formula  space group  system  method  remark  solution energy of Zn relative to bulk Zn [eV]
VN  No. 187  Zn interstitial defect (Zn_i)  PBEsol on r2SCAN geometries  not checked against measurements; a structure wasn't relaxed in its final electronic state  9.85